Relaxed structures from a DFT study of the reaction SnH2* → Sn* + H2(g) (elimination from an adsorbed fragment; the group's H leaves with one of its own H atoms) bridging the two atoms of one dimer (Si and Si) on otherwise clean Si(001)-2×1

They can include metastable forms and reference structures, such as a clean host or a free molecule. Learned potentials proposed many of the starting structures, and made any amorphous part.

A slab (H32Si112Sn), relaxed in r2SCAN+rVV10 with the first 64 atoms held:
145
Lattice="15.3748 0 0 0 15.3748 0 0 0 25" pbc="T T F"
H 1.922 0.789 6
H 5.766 0.789 6
H 9.609 0.789 6
H 13.453 0.789 6
H 1.922 3.055 6
H 5.766 3.055 6
H 9.609 3.055 6
H 13.453 3.055 6
H 1.922 4.633 6
H 5.766 4.633 6
H 9.609 4.633 6
H 13.453 4.633 6
H 1.922 6.899 6
H 5.766 6.899 6
H 9.609 6.899 6
H 13.453 6.899 6
H 1.922 8.476 6
H 5.766 8.476 6
H 9.609 8.476 6
H 13.453 8.476 6
H 1.922 10.742 6
H 5.766 10.742 6
H 9.609 10.742 6
H 13.453 10.742 6
H 1.922 12.32 6
H 5.766 12.32 6
H 9.609 12.32 6
H 13.453 12.32 6
H 1.922 14.586 6
H 5.766 14.586 6
H 9.609 14.586 6
H 13.453 14.586 6
Si 1.922 1.922 6.968
Si 5.766 1.922 6.968
Si 9.609 1.922 6.968
Si 13.453 1.922 6.968
Si 1.922 5.766 6.968
Si 5.766 5.766 6.968
Si 9.609 5.766 6.968
Si 13.453 5.766 6.968
Si 1.922 9.609 6.968
Si 5.766 9.609 6.968
Si 9.609 9.609 6.968
Si 13.453 9.609 6.968
Si 1.922 13.453 6.968
Si 5.766 13.453 6.968
Si 9.609 13.453 6.968
Si 13.453 13.453 6.968
Si 0 1.922 8.327
Si 3.844 1.922 8.327
Si 7.687 1.922 8.327
Si 11.531 1.922 8.327
Si 0 5.766 8.327
Si 3.844 5.766 8.327
Si 7.687 5.766 8.327
Si 11.531 5.766 8.327
Si 0 9.609 8.327
Si 3.844 9.609 8.327
Si 7.687 9.609 8.327
Si 11.531 9.609 8.327
Si 0 13.453 8.327
Si 3.844 13.453 8.327
Si 7.687 13.453 8.327
Si 11.531 13.453 8.327
Si 7.634 0.006 9.694
Si 11.541 0.008 9.698
Si 15.304 0.003 9.687
Si 3.899 3.838 9.673
Si 7.664 3.833 9.675
Si 11.599 3.837 9.674
Si 15.361 3.838 9.678
Si 3.857 7.692 9.682
Si 7.625 7.694 9.677
Si 11.554 7.695 9.68
Si 15.313 7.692 9.678
Si 3.915 11.526 9.689
Si 7.675 11.53 9.69
Si 11.586 11.528 9.692
Si 15.357 11.531 9.688
Si 3.858 15.372 9.683
Si 1.951 3.842 10.938
Si 9.637 3.836 10.915
Si 1.89 7.688 10.94
Si 9.582 7.736 10.926
Si 1.956 11.529 10.941
Si 1.888 15.37 10.94
Si 9.581 0.032 10.983
Si 9.631 11.53 10.964
Si 5.783 3.824 11.121
Si 13.487 3.836 11.128
Si 5.736 7.693 11.129
Si 13.433 7.701 11.135
Si 13.479 11.532 11.146
Si 5.735 15.354 11.138
Si 13.417 0.01 11.157
Si 5.807 11.509 11.157
Si 9.626 5.781 12.156
Si 1.921 1.919 12.261
Si 9.63 1.974 12.336
Si 1.92 5.764 12.267
Si 1.929 9.608 12.27
Si 9.634 9.615 12.324
Si 1.926 13.45 12.27
Si 9.618 13.465 12.27
Si 5.745 1.901 12.537
Si 5.734 5.754 12.494
Si 13.469 5.759 12.506
Si 13.45 1.938 12.576
Si 5.792 9.583 12.586
Si 13.45 9.617 12.565
Si 5.771 13.434 12.556
Si 13.456 13.457 12.552
Si 7.794 5.8 13.636
Si 11.406 5.759 13.645
Si 7.744 1.745 13.83
Si 0.115 1.815 13.805
Si 3.729 2.02 13.801
Si 3.739 5.653 13.795
Si 0.099 5.872 13.796
Si 0.11 9.498 13.803
Si 3.745 9.707 13.807
Si 11.426 9.694 13.832
Si 3.742 13.335 13.809
Si 11.429 13.368 13.802
Si 7.811 13.499 13.796
Si 0.11 13.554 13.806
Si 11.45 2.07 13.907
Si 7.824 9.455 13.885
Si 8.604 3.786 14.437
Si 0.998 3.848 14.531
Si 2.854 7.68 14.536
Si 0.996 11.524 14.541
Si 2.854 15.363 14.541
Si 10.549 0.021 14.567
Si 8.728 11.488 14.575
Si 10.911 7.659 14.897
Si 8.494 7.518 15.084
Si 10.816 4.025 15.168
Si 3.222 3.841 15.258
Si 0.629 7.681 15.26
Si 3.22 11.522 15.267
Si 10.946 11.545 15.255
Si 8.317 15.318 15.253
Si 0.63 15.371 15.262
Sn 10.078 6.399 17.074
